Calculated properties

Q: What does r2SCAN+rVV10 give for BeV2O6 (C2)?
A: The pressure coefficient of the mean refractive index is 25.32 10⁻³ per GPa, the max. stress optical coefficient (SOC) is 33.8 per TPa, the max. AOFM for longitudinal acoustic waves is 23.22 10⁻¹⁵ s³/kg and the maximum Brillouin figure of merit n⁷p²/(ρv) is 895.8 10⁻⁹ m² s/kg.

Task: estimate the HSE result for monoclinic F₃GeRb (P2₁/m, No. 11).
Answer: calculated band-gap energy 4.6 eV

Task: estimate the GGA-PBEsol result for Pt2AlSn2 (P-4m2) (wavelength: 633, thickness: 10).
Answer: lowest principal plasma energy 5.17 eV, optical reflectivity at a wavelength of 633 nm 74 %, negative of the ratio of the real to the imaginary part of the permittivity at 633 nm 1.42, CIELAB lightness 85, a* value 1 and b* 15

Task: estimate the r²SCAN result for Pb2ZnWO6 (R3).
Answer: calculated smallest direct gap 3.23 eV

Q: What does GGA-PBEsol give for cubic GaMg₂Ni (Fm3̄m, No. 225)?
A: The volume per atom is 16 Å³ per atom.

Task: estimate the r²SCAN result for Ca2AlVO6 (C2/m).
Answer: net magnetization 0.0 μB/atom

Q: What does r2SCAN+rVV10 give for hexagonal Ba₂Cl₆Zn (P6̄2m, No. 189)?
A: The density is 3.60 g/cc, the ΔE vs. competing phases is 121 meV per atom and the cohesive energy per atom is 3.93 eV per atom.

Task: estimate the AMSET (r2SCAN's bands fitted to HSE06's, with spin-orbit coupling) result for tetragonal BeTe (P4/nmm, No. 129) (temperature: 300, bands: hse06, carriers: holes, doping: 19).
Answer: POP share of the total hole scattering rate at 300 K (pure crystal) 77 %, 1/τ_POP (holes, pure crystal, 300 K) 14.7 per ps and AMSET thermopower at 300 K for 10¹⁹ cm⁻³ hole doping 168 μV/K

Q: What does HSE06+D3 give for CuGaCl4 (P-42c)?
A: The formation energy per atom is -1.1 eV per atom.

Q: What does r2SCAN+rVV10 give for orthorhombic Ba₂Bi₃K₃ (Fmmm, No. 69)?
A: The net magnetization is 0.0 μB/atom.

Q: What does r²SCAN give for orthorhombic HfLiTe₃Tl (Cmcm, No. 63)?
A: The electronic dielectric constant is 11.72, the frequency of the lowest-lying optical mode is 18 cm^-1, the ω_max(Γ) with LO–TO splitting is 394 cm^-1, the maximum refractive index n over all polarization directions is 3.69 and the largest principal value of Z*(Hf) is 8.35 e.

Q: What does HSE give for PbFCl-type CaFI?
A: The calculated band-gap energy is 5.3 eV.

Q: What does r²SCAN give for rhombohedral Al₈C₃N₄ (R3̄m, No. 166)?
A: The net magnetization is 0.0 μB/atom.

Q: What does r²SCAN give for cubic ordered Hf₀.₂₅Ti₀.₇₅Os (Im3̄m, No. 229)?
A: The resistivity ρ at 300 K is 5 uOhm cm.

Q: What does r²SCAN give for trigonal NbO₄Tl₃ (P321, No. 150)?
A: The density is 7.11 g/cc, the ΔE vs. competing phases is 19 meV per atom and the cohesive energy per atom is 4.70 eV per atom.

Q: What does r2SCAN+rVV10 give for CdIn2Te3Se (P1)?
A: The density is 5.67 g/cc, the ΔE vs. competing phases is 7 meV per atom and the cohesive energy per atom is 2.93 eV per atom.

Task: estimate the r2SCAN+rVV10 result for monoclinic AsNaSe₂ (Cc, No. 9).
Answer: formation energy per atom -0.6 eV per atom

Q: What does r2SCAN+rVV10 give for tetragonal SbSnTe₂Y₂ (P4̄m2, No. 115)?
A: The density is 6.70 g/cc, the ΔE vs. competing phases is 32 meV per atom, the cohesive energy per atom is 4.56 eV per atom and the density of states at the Fermi level is 0.33 per eV per atom.

Q: What does r²SCAN give for trigonal CHg₅Ti₂ (P3̄m1, No. 164)?
A: The density is 12.11 g/cc, the ΔE vs. competing phases is 32 meV per atom, the cohesive energy per atom is 2.73 eV per atom and the density of states at the Fermi level is 0.56 per eV per atom.

Task: estimate the r2SCAN+rVV10 result for tetragonal FHK₂ (P4/mmm, No. 123).
Answer: formation energy per atom -1.6 eV per atom

Q: What does PBEsol with the coupling to phonons give for ScMo2AlC2 (P63/mmc)?
A: The Sommerfeld constant γ is 8.56 mJ/(mol K²).

Task: estimate the HSE result for tetragonal InS (I4/mmm, No. 139).
Answer: calculated smallest direct gap 1.73 eV
Measurements on InS (β, orthorhombic) find a smallest direct gap of 2.58 eV.

Q: What does r2SCAN+rVV10 give for ZnSiSb2 (I-42d)?
A: The formation energy per atom is 0.0 eV per atom.

Q: What does r2SCAN+rVV10 give for orthorhombic Bi₂Sn₅Y₃ (Cmmm, No. 65)?
A: The formation energy per atom is -0.6 eV per atom.

Q: What does r²SCAN give for NaLi4 (I4/mmm)?
A: The lowest zone-centre optical mode frequency is 105 cm^-1 and the highest Γ-point phonon frequency without LO–TO splitting is 313 cm^-1.

Task: estimate the HSE result for AgGe2SbTe4 (R3m).
Answer: calculated band-gap energy 0.4 eV

Q: What does crystal optics for second-harmonic generation (r2SCAN+rVV10's bands, shifted to HSE06's gap) give for hexagonal K₂O₃Te (P6₃, No. 173) (wavelength: 1064)?
A: The refractive-index anisotropy at 1064 nm is 0.034 and the shortest phase-matching SHG output wavelength is 444 nm.

Task: estimate the r2SCAN+rVV10 result for trigonal I₂Sc (P3̄m1, No. 164) (remark: the magnetic order is undecided).
Answer: net magnetization 0.0 μB/atom

Q: What does r²SCAN give for cubic Cs₂F₆RbY (Fm3̄m, No. 225)?
A: The electronic dielectric constant is 2.12, the lowest zone-centre optical mode frequency is -72 cm^-1 and the ω_max(Γ) with LO–TO splitting is 492 cm^-1.

Q: What does GGA-PBE give for tetragonal CaSn₂Y₂ (P4/mbm, No. 127)?
A: The calculated band-gap energy is 0.0 eV.

Task: estimate the linear response in PBEsol result for hexagonal AgBaCu (P6̄m2, No. 187).
Answer: total EPC strength 0.22

Task: estimate the phonons alone in PBEsol, at 300 K result for tetragonal Ga₄La (I4/mmm, No. 139).
Answer: electronic mean free path ℓ at T = 300 K 7.4 nm